First-principles data

| formula | symmetry | case | experiment | method | result |
|---|---|---|---|---|---|
| InGaZnO4 | R3m | neutral O vacancy (next to 3 Ga), 28-atom cell | - | GGA-PBEsol | mean outward shift of the defect site's first shell of neighbours -0.098 Å; largest shift of a host atom 0.112 Å |
| zinc-blende aluminum arsenide(110) slab | - | 18.1 Å thick film | bulk AlAs (zincblende, F-43m): band gap 2.23 eV (0 K) | HSE06@PBE | calculated band gap 1.57 eV |
| CrOCl | Pmmn | sheet, 2 layers | - | rVV10 | hole mass (harmonic mean over directions) 0.738 m_e; largest spin moment on one atom 2.400 μB |
| GaAlTa3Sc3N2 | Amm2 | - | - | GGA-PBEsol | calculated band gap 0.00 eV |
| cobalt iridium silicide (CoIr2Si6) | Immm | - | - | r²SCAN | density 7.925 g/cm³; mean distance to the nearest neighbour 2.336 Å; lattice constant a 3.856 Å; lattice constant b 5.755 Å; lattice constant c 11.55 Å; mean distance from Ir to its 8 nearest neighbours 2.457 Å |
| hexagonal diamond Si | P63/mmc | neutral Si vacancy, 36-atom cell, from the pure elements | Si (Fd-3m): vacancy formation energy 3.6 eV (EPR) | GGA-PBEsol | formation energy 3.35 eV |
| Cs6Cl5Br | Cmmm | neutral Cl vacancy (site 2 of 3), 24-atom cell | - | PBE0 | calculated widest gap near the Fermi level 5.025 eV; calculated gap between filled and empty levels 0.000 eV |
| CuPt-ordered InAlP2 | R3m | (11-20) surface, 6.1 Å film | - | LAK | ionization potential 5.73 eV |